| Compound | Symmetry | Theory | Result |
|---|---|---|---|
| Ti2V3Al3 | Pmmm | r2SCAN meta-GGA | electronic density of states at the Fermi level N(EF) 0.44 per eV per atom |
| ScHf2Zn2 | Cmcm | r2SCAN meta-GGA | volume-normalized absorption cross section of a small nanosphere in water (400–700 nm) 14 μm²/μm³; volume-normalized absorption cross section of a small nanosphere in water (700–1350 nm) 4.5 μm²/μm³ |